V2CrCN2 (space group Fmmm), (001) biaxial strain, ε = -1% by MACE-MPA-0 (machine-learned potential) => strain energy 3.679 meV atom⁻¹, half-trace of the in-plane stress tensor (compression negative) -7.053 GPa
Cu4BaAs2 (space group R-3m), (0001) biaxial strain, ε = +1.6% by PET-OMat-S (machine-learned potential) => strain energy 4.728 meV atom⁻¹, half-trace of the in-plane stress tensor (compression negative) 2.573 GPa
In5GaN5As (space group Cm), +1% biaxial strain in the (001) plane by GFN1-xTB (tight binding) => strain energy 1.036 meV atom⁻¹, half-trace of the in-plane stress tensor (compression negative) 0.999 GPa
Cu3W (space group Fm-3m), (001) biaxial strain, ε = -1.2% by PET-OMat-S (machine-learned potential) => strain energy 0.849 meV atom⁻¹, half-trace of the in-plane stress tensor (compression negative) -0.776 GPa
TiMnV4Mo2 (space group Pmmn), -2.4% biaxial strain in the (001) plane by SevenNet-l3i5 (machine-learned potential) => strain energy 11.08 meV atom⁻¹, half-trace of the in-plane stress tensor (compression negative) -5.300 GPa
B2PAs (space group P3m1), (0001) biaxial strain, ε = +1.2% by GFN1-xTB (tight binding) => strain energy 4.580 meV atom⁻¹, half-trace of the in-plane stress tensor (compression negative) 4.754 GPa
SnInO3 (space group P-31m), (0001) biaxial strain, ε = -2.4% by PBEsol+D3 => strain energy 9.936 meV atom⁻¹, half-trace of the in-plane stress tensor (compression negative) -3.901 GPa
Rh7Ti (space group Fm-3m), (110) biaxial strain, ε = -1% by GFN1-xTB (tight binding) => strain energy 3.106 meV atom⁻¹, half-trace of the in-plane stress tensor (compression negative) -3.837 GPa
SnAg2BaSe3Te (space group P1), (001) biaxial strain, ε = -1% by LDA => strain energy 0.999 meV atom⁻¹, half-trace of the in-plane stress tensor (compression negative) -0.528 GPa
Al2In2NAs3 (space group Amm2), sheared by +6.75% between the [100] and [001] axes by PBEsol => strain energy 11.35 meV atom⁻¹, shear component of the stress tensor 2.537 GPa
In3GaN3Sb (space group P3m1), +1% uniaxial strain along [0001] by GFN1-xTB (tight binding) (remark: doubtful: this method may have relaxed the cell to another structure than the given one) => strain energy 0.876 meV atom⁻¹, uniaxial stress (+ tensile, − compressive) 1.506 GPa
Ga3InSb3As (space group R3m), [11-20] axis strained uniaxially by -3% by r²SCAN => strain energy 7.603 meV atom⁻¹, uniaxial stress (+ tensile, − compressive) -2.834 GPa